First-principles data

## Pt3TaTeSe7, isolated sheet
PBEsol results
remark: doubtful
work function: 4.61 eV

## VSe5 (Cmcm), isolated sheet, 1 ML
r2SCAN+rVV10 results
remark: doubtful
work function: 4.54 eV

## ordered Ga0.5Al0.5Se, point defect Bi_Se (next to 3 Ga) in a sheet, 12.5% Bi-doped
HSE06 results
remark: doubtful
work function: 5.04 eV

## Rh2B (Pnma), (010) slab, 5.7 Å thick
HSE06 results
work function: 4.91 eV

## Ti5Ni6Al (Immm), (001) slab, 6.0 Å thick
r2SCAN results
work function: 3.91 eV

## WReSe4, sheet
LDA results
work function: 4.47 eV

## Mg4Co (C2/c), (001) slab, 11.7 Å thick
HSE06 results
remark: doubtful
work function: 3.36 eV

## Ta4Pd (Fmmm), (010) slab, 4.5 Å thick
PBEsol results
work function: 4.57 eV

## ZrNi2In5 (I4/mmm), (100) slab, 4.3 Å thick
HSE06 results
work function: 4.07 eV

## Mg4La2PtCu (Amm2), (010) slab, 6.5 Å thick
r2SCAN+SOC results
work function: 3.15 eV

## La3ZnAl3Si2 (P-62m), (10-10) surface, 12.5 Å film
mBEEF results
work function: 2.52 eV

## LaCo2Ga5 (Immm), (010) slab, 10.2 Å thick
MS-B86bl results
work function: 3.90 eV

## β-WB (Cmcm), (100) surface, 9.5 Å film
LDA results
work function: 4.71 eV

## CaPdIn2 (Cmcm), (001) slab, 15.5 Å thick
vdW-DF3-opt1 results
work function: 4.21 eV

## MoNi2Cu (P4/mmm), (110) slab, 3.7 Å thick
HSE06 results
work function: 4.60 eV

## SrCaPtAl (R3m), (11-20) surface, 6.5 Å film
r2SCAN results
work function: 2.97 eV